First-principles data

compound & case & functional & remark & thermodynamically stable charge state across the entire band gap of Si [e] \\
\hline
P replacing Si near the interface of HfSiO₄ on Si(001) & depth 3.2 Å in the Si, upper (001) face against HfSiO₄, interface 1 & r2SCAN meta-GGA & one site in one model; shallow levels aren't counted & 1 \\